Calculated properties

(010)-oriented Be2MgSe3 surface [Cc, monoclinic], d_slab = 5.8 Å | TASK | ionization energy 5.9 eV